NaGdSe$_2$(11-20) surface (R-3m), d$_{slab}$ = 4.1 Å by DFT (PBEsol) → surface energy per unit area 0.6 J/m2
TiRh(010) surface (Cmcm), d$_{slab}$ = 9.3 Å by mBEEF (remark: doubtful: it includes the strain energy of another functional's geometry) → surface energy per unit area 1.8 J/m2
Pd$_3$CuZn(110) surface (Cmcm), d$_{slab}$ = 7.9 Å by GAM (remark: doubtful: it includes the strain energy of another functional's geometry) → surface energy per unit area 1.3 J/m2
barite (BaSO$_4$), (100) face, d$_{slab}$ = 13.3 Å by DFT-LDA (remark: doubtful: it includes the strain energy of another functional's geometry) → surface energy per unit area 0.7 J/m2
ordered In$_{0.6}$Ga$_{0.4}$P(100) surface (C2), d$_{slab}$ = 13.5 Å by PET-OMat-S+D3(BJ) (machine-learned potential) → surface energy per unit area 1.2 J/m2
MoSi2-type Au$_2$Al(100) surface (I4/mmm), d$_{slab}$ = 8.3 Å by DFT (PBEsol) → surface energy per unit area 1.4 J/m2
YSi$_2$(10-11) surface (P6/mmm), d$_{slab}$ = 7.8 Å by r2SCAN meta-GGA → surface energy per unit area 0.6 J/m2
W(110) surface (Pm-3n), d$_{slab}$ = 15.1 Å by DFT (PBEsol) → surface energy per unit area 3.9 J/m2 [expt.: W (Im-3m): mean surface energy 2.8 J/m² (solid-vapor surface)]
Ir$_2$Rh(0001) surface (P-3m1), d$_{slab}$ = 13.2 Å by r2SCAN meta-GGA → surface energy per unit area 2.5 J/m2
Ba2Cu4Zn5 (C2/m), (001) surface, 6.2 Å film by BLYP (remark: doubtful: it includes the strain energy of another functional's geometry) → surface energy per unit area 0.7 J/m2
Rh2Cu2Zn3 (R-3m), (0001) surface, 18.1 Å film by HSE06 hybrid DFT (remark: doubtful: it includes the strain energy of another functional's geometry) → surface energy per unit area 1.3 J/m2
SrRuGe3 (I4mm), (100) surface, 6.6 Å film by vdW-DF-cx (remark: doubtful: it includes the strain energy of another functional's geometry) → surface energy per unit area 1.1 J/m2
IrNiSn$_4$(101) surface (P4/mmm), d$_{slab}$ = 3.6 Å by MACE-MPA-0 (machine-learned potential) → surface energy per unit area 0.7 J/m2
YMn2PN (Cmcm), (100) surface, 5.4 Å film by SOGGA (remark: doubtful: it includes the strain energy of another functional's geometry) → surface energy per unit area 2.3 J/m2
Sc$_3$Cu(100) surface (Pnma), d$_{slab}$ = 9.2 Å by MACE-MPA-0 (machine-learned potential) → surface energy per unit area 1.3 J/m2
wurtzite-derived CdGeN$_2$(010) surface, d$_{slab}$ = 6.9 Å by r²SCAN+SOC (remark: doubtful: it includes the strain energy of another functional's geometry) → surface energy per unit area 1.6 J/m2
BiAlTe$_3$(010) surface (P2$_1$/m), d$_{slab}$ = 12.4 Å by PET-OMat-S (machine-learned potential) → surface energy per unit area 0.1 J/m2
MgNi$_2$Ga(110) surface (P4/mmm), d$_{slab}$ = 4.1 Å by DFT (PBEsol) → surface energy per unit area 1.4 J/m2
KAgSe (P4/nmm), (100) surface, 13.3 Å film by r2SCAN meta-GGA → surface energy per unit area 0.4 J/m2
La2Cu6P3 (P-62m), (10-10) surface, 18.5 Å film by PET-OMat-S (machine-learned potential) → surface energy per unit area 0.9 J/m2
GeSi$_2$O$_6$(001) surface (C2/c), d$_{slab}$ = 9.0 Å by HISS (remark: doubtful: it includes the strain energy of another functional's geometry) → surface energy per unit area 2.1 J/m2
half-Heusler ZrRuSb(110) surface, d$_{slab}$ = 11.1 Å by PET-OMat-S (machine-learned potential) → surface energy per unit area 1.2 J/m2
PtNi$_3$(11-20) surface (R-3m), d$_{slab}$ = 6.5 Å by BEEF-vdW (remark: doubtful: it includes the strain energy of another functional's geometry) → surface energy per unit area 1.9 J/m2
Sr2MgBi2 (Cmc21), (100) surface, 7.3 Å film by r²SCAN+SOC (remark: doubtful: it includes the strain energy of another functional's geometry) → surface energy per unit area 0.7 J/m2
NbWMo$_3$(100) surface (I4mm), d$_{slab}$ = 7.9 Å by HSE06 hybrid DFT (remark: doubtful: it includes the strain energy of another functional's geometry) → surface energy per unit area 3.8 J/m2
MgAgInSe$_3$(010) surface (Cm), d$_{slab}$ = 8.5 Å by DFT (PBEsol) → surface energy per unit area 0.4 J/m2
post-perovskite MgGeO3 (Cmcm), (110) surface, 8.1 Å film by DFT (PBEsol) → surface energy per unit area 1.6 J/m2
Ca2NBr (R-3m), (11-20) surface, 3.7 Å film by r2SCAN meta-GGA → surface energy per unit area 0.7 J/m2
Y$_3$Ru$_2$Au(110) surface (P4/mmm), d$_{slab}$ = 4.8 Å by DFT (PBEsol) → surface energy per unit area 1.3 J/m2
Ti$_3$FeN(110) surface (Cmcm), d$_{slab}$ = 8.6 Å by DFT (PBEsol) → surface energy per unit area 2.5 J/m2
NbCuSe$_2$(11-20) surface (P6$_3$mc), d$_{slab}$ = 5.3 Å by BEEF-vdW (remark: doubtful: it includes the strain energy of another functional's geometry) → surface energy per unit area 0.7 J/m2
HfZrSn (Pnma), (100) surface, 11.7 Å film by r²SCAN+SOC (remark: doubtful: it includes the strain energy of another functional's geometry) → surface energy per unit area 1.7 J/m2